Calculated properties

amorphous SiO2 slab bearing 4.1 OH per square nanometer of surface, band of the umbrella of CH3 bonded to C (one mode per cell) at the reacting site before the step O-H* + O-Si(nPr)Cl2* → (O)2Si(nPr)Cl* + HCl (earlier: Si(nPr)Cl3 binds at O-H and loses Cl as HCl), cell area 1.5 nm² by DFT (PBEsol) (remark: not checked against measurements; one small patch, and a learned potential made the glass; rough, from few k-points) → absolute IR intensity A per cell (E ∥ surface, both directions summed) 11 km/mol